DFT-r2SCAN gives NaAlGe [R-3m] a bulk elastic modulus of 37 GPa.

DFT-r2SCAN gives Al2Mg2Ge2O9 [No. 165] a cell volume per atom of 9.3 Å³/atom.

DFT-r2SCAN gives CrBaNa2O5 [No. 140] (face: (0 0 1)) a Wulff-shape surface energy Σγ_hkl A_hkl/ΣA_hkl of 0.43 J m-2, a fractional area of the dominant set of symmetry-equivalent faces on the Wulff polyhedron of 41 %, a flatness of the equilibrium crystal shape of 1.04, an elongation of the crystal's equilibrium form of 1, a Wulff crystal sphericity of 0.90 and an E_f of a 5 nm nanoparticle of -2.122 eV atom⁻¹.

r²SCAN0 predicts that In7Sc7LaTlF48 [No. 146] has a formation energy from the elements of -3.59 eV atom⁻¹.

DFT-r2SCAN predicts that Nb6Ca5NaO19 [No. 5] has a formation energy from the elements of -3.06 eV atom⁻¹.

DFT-r2SCAN predicts that the Zr4ThSc2Li2N8(0001) surface [No. 164] has a γ_surf of 0.55 J m-2.

the study of a defect (r²SCAN, against HSE06's band edges) gives zinc at the gallium position in Ga6AuAg2Li3O12 [No. 12] a ΔHf of the defect at EF = E_VBM + Eg/2 in its most favorable growth limit of -0.24 eV.

DFT-PBEsol gives SnCs2Te4 [No. 62] a computed energy band gap of 0.59 eV.

HSEsol gives NaLi6Pb8Cl24 [C2] a formation energy from the elements of -1.41 eV atom⁻¹.

r²SCAN+rVV10 gives Zr3InS6 [No. 148] a calculated density of 3.70 g/cm3, a formation energy with respect to competing phases of 38 meV atom⁻¹, an energy of cohesion of 5.49 eV atom⁻¹ and a DOS at EF of 0.31 per eV per atom.

DFT-r2SCAN predicts that Ba4GeO6 [No. 167] has a calculated density of 6.29 g/cm3, a formation energy with respect to competing phases of 143 meV atom⁻¹ and an energy of cohesion of 5.22 eV atom⁻¹.

DFT-r2SCAN predicts that the double perovskite CaSr2TeO6(011) surface has a valence band maximum below the vacuum level of 3.75 eV.

DFT-r2SCAN predicts that K2AlF5 [P4/mmm] has a rigidity modulus of 18 GPa and a tensile modulus of 45 GPa.

DFT-r2SCAN gives the Sn3Ir(100) surface [No. 64] a γ_surf of 0.68 J m-2.

DFT-r2SCAN predicts that the VZn4Li3S8(111) surface [No. 81] has a γ_surf of 0.49 J m-2.

DFT-r2SCAN gives CeCmO4 [No. 123] a calculated density of 9.44 g/cm3, a formation energy with respect to competing phases of 9 meV atom⁻¹ and an energy of cohesion of 6.55 eV atom⁻¹.